Simulation summary

| Compound | System | Method | Remark | Result |
|---|---|---|---|---|
| wurtzite gallium nitride | B-P pair (B_Ga–P_N), charge 0, Cs symmetry, local vibrational mode: the 3rd highest of 7, mostly of atoms other than the defect's B, in a phonon gap | DFT-r2SCAN | its lab check passed, but had no case like this | harmonic vibrational frequency shift on substituting ¹⁰B for the defect's ¹¹B 0.5 1/cm |
| zinc-blende indium phosphide | C-vacancy pair (C_P–V_P), charge 0, C1 symmetry, local vibrational mode: the 3rd highest of 3, mainly a stretch of In-C | DFT-r2SCAN | - | harmonic isotope shift ν(¹³C) − ν(¹²C) for substitution of the defect C atom -17.8 1/cm |